Computed values

compound  symmetry  functional  energy of mixing ΔE$_{mix}$ (reference states: Sr$_2$TaNO$_3$ and Sr$_2$SbNO$_3$, both in space group Cmcm) [meV per atom]
Sr4TaSbN2O6  Amm2  DFT-HSE06  -28.25